First-principles data

Crystal	Space group	System	Theory	CQ(¹¹⁵In) [MHz]	net unpaired spin inside the atomic Voronoi polyhedron [electrons]
bixbyite In2O3	Ia-3	Tc on In's site, charge +2, spin 1, on the In site with 6 O at a mean 2.19 Å, about C2 symmetry, nucleus: In with 6 O at 2.10 to 2.37 Å, 3.41 Å from the atom with the most spin, mean of 2 alike	r2SCAN on HSE06 geometries	-78.5	0.005